First-principles data

crystal & symmetry & theory & energy of formation [eV/atom] \\
\hline
Ti2Os & I4/mmm & r2SCAN+rVV10 & -0.52 \\
YTi₃Se & No. 129 & optB86b-vdW & -0.65 \\
AuCrO₂ & No. 166 & r²SCAN & -1.59 \\
AuScO₂ & No. 166 & r2SCAN+rVV10 & -2.46 \\